Computed values

1. GdTi7C8 in Fmmm, close pair: r2SCAN meta-GGA density of states within about 0.4 eV of the Fermi level 0.200 states/eV per atom, spin polarisation near the Fermi level 0.47 %, net spin moment of the cell 13.77 μB, largest spin moment on one atom 6.865 μB, interaction energy of the pair (negative for attraction) -0.496 eV
2. hexagonal Hf₂CrB₆ in P6/mmm, (101̄0) slab, 18.4 Å slab: HSE06 hybrid DFT calculated band gap 0.00 eV
3. monoclinic SiGe₂N₄ in P2₁/m, B atom occupying a Ge lattice site (site 2 of 2), 1-in-8 replacement: DFT (PBEsol) (remark: doubtful: the cell isn't fully relaxed) net spin moment of the cell 0.677 μB, largest spin moment on one atom 0.172 μB
4. Hf2Zr2TiSe10 in Cm, sheet, 1 layer: rVV10 cleavage energy 0.40 J/m2
5. orthorhombic HfZrCuSi₄ in Cmcm, (001) slab, 9.1 Å slab: r2SCAN+SOC (remark: doubtful: it includes the strain energy of another functional's geometry) surface energy 1.88 J/m2
6. rhombohedral GeHfO₃ in R3m: DFT (PBEsol) (remark: without LO-TO splitting) highest zone-center phonon frequency 648 cm-1
7. SrHfP2 in R3m, (11-20) surface, 5.7 Å film: r2SCAN+SOC (remark: doubtful: it includes the strain energy of another functional's geometry) surface energy 1.18 J/m2
8. trigonal Ni₂AgAl₃ in P3m1, (112̄0) slab, 5.6 Å slab: DFT (PBEsol) work function 4.34 eV
9. tetragonal LaHf₂Ir₂ in I4/mmm: r2SCAN meta-GGA lattice constant a 4.507 Å, lattice constant c 11.04 Å, density 13.04 g/cm³, mean distance to the nearest neighbour 2.816 Å, shortest distance between two atoms 2.641 Å
10. hexagonal ZrRhSn in P6̄2c, Ir atom occupying a Rh lattice site (9-fold site), 1-in-12 replacement: r2SCAN+SOC (remark: doubtful: it includes the strain energy of another functional's geometry) substitution energy 0.20 eV
11. tetragonal La₂IrRhB₂N₂ in P4̄m2, (001) slab, 22.5 Å slab: MGGAC calculated band gap 0.00 eV
12. tetragonal Ga₂Se₃ (digallium triselenide) in I4₁md, Bi atom occupying a Se lattice site (3-fold site), 1-in-24 replacement: r2SCAN meta-GGA lattice constant a 7.135 Å, lattice constant c 11.26 Å, mean distance from the doped site to its 3 nearest neighbours 2.715 Å, change in volume per atom 1.744 %
13. monoclinic Pb₃CdSSe₃ in Cm, (010) slab, 4.2 Å slab: HISS ionization energy 5.61 eV
14. hexagonal IrAl₃ in P6₃/mmc, Mo atom occupying an Ir lattice site, x_Mo = 25%: r2SCAN meta-GGA lattice constant a 4.265 Å, lattice constant c 7.934 Å, mean distance from the doped site to its 11 nearest neighbours 2.694 Å, change in volume per atom 2.171 %
15. monoclinic Tl₂RuCl₂Br₄ in C2/m, (001) slab, 11.6 Å slab: r2SCAN meta-GGA mean distance to the nearest neighbour 2.620 Å, distance between the film's outermost nuclei 9.199 Å, shortest distance between two atoms 2.277 Å
16. rhombohedral Hf₂ZrN₂ in R3m, C atom occupying a N lattice site (next to 3 Hf and 3 Zr), 1-in-14 replacement: PET-MAD-S 1.6 (machine-learned potential) substitution energy 1.47 eV
17. ilmenite-type ZnGeO3 in R-3, Ta substituting for Ge, 1 in 8: r2SCAN meta-GGA lattice constant a 5.031 Å, lattice constant c 13.92 Å, mean distance from the doped site to its 6 nearest neighbours 2.000 Å, change in volume per atom 3.118 %
18. HfZrCoSi2 in I-4m2: r2SCAN meta-GGA density of states within about 0.4 eV of the Fermi level 0.556 states/eV per atom, spin polarisation near the Fermi level 19.47 %, shear modulus (Hill average) 45.10 GPa, Young's modulus (Hill average) 122.3 GPa, elastic constant C11 185.9 GPa, elastic constant C12 127.9 GPa
19. monoclinic BeTlCl₃ in C2/m, (110) slab, 13.5 Å slab: r2SCAN meta-GGA calculated smallest direct gap 4.779 eV
20. trigonal Ti₃TaSn₂ in P3̄m1, (101̄0) slab, 8.1 Å slab: r2SCAN+SOC density of states within about 0.2 eV of the Fermi level 1.058 states/eV per atom
21. Mo2S3Te in C2/m, sheet, 1 layer: HSE06+D3 (remark: doubtful) ionization energy 5.41 eV
22. tetragonal ZrNbCu₂Si₄ in P4mm, Ta atom occupying a Zr lattice site, 1-in-4 replacement: TM density of states within about 0.4 eV of the Fermi level 0.210 states/eV per atom
23. tetragonal CoPt₄ in I4/m, (110) slab, 4.3 Å slab: PBEsol+SOC work function 5.53 eV
24. BaLa2PdO5 in P4/mbm, In substituting for Pd, 1 in 4: r2SCAN+rVV10 (remark: doubtful) calculated widest gap near the Fermi level 1.631 eV
25. YV2Pd9 in P4/mmm, Ag substituting for Pd (site 2 of 4), 1 in 18: PET-OMat-S (machine-learned potential) substitution energy 0.71 eV
26. quadruple perovskite SrFe4Cu3O12 in Im-3, neutral Fe vacancy, 40-atom cell: PBEsol+DMFT largest lasting moment of a d shell in the paramagnet 4.473 μB, largest instantaneous moment of a d shell 4.535 μB
27. Mn4GaAl3 in Pmmm, neutral Al-on-Mn antisite (next to 6 Al, 2 Ga and 4 Mn), 32-atom cell: r2SCAN meta-GGA density of states within about 0.4 eV of the Fermi level 0.502 states/eV per atom, spin polarisation near the Fermi level -30.60 %, net spin moment of the cell 40.62 μB, largest spin moment on one atom 3.010 μB
28. Mg4STe3 in Pmm2, neutral Mg vacancy (next to 4 Te), 32-atom cell, from the pure elements: MACE-MPA-0 (machine-learned potential) formation energy 2.51 eV
29. rhombohedral Pt₃Pd₅ in R3̄m, neutral Pt vacancy defect, periodic cell with 32 atoms: HLE17 density of states within about 0.4 eV of the Fermi level 1.625 states/eV per atom
30. Ba2TaNbO6 in Fm-3m: DFT-LDA formation energy -3.30 eV/atom
31. orthorhombic FeIr₂Co₄ in Amm2: DFT (PBEsol) volume 11.6 Å³/atom
32. orthorhombic Mo₂C (dimolybdenum carbide) in Pbcn, (110) slab, 11.1 Å slab: r2SCAN meta-GGA density of states within about 0.2 eV of the Fermi level 0.560 states/eV per atom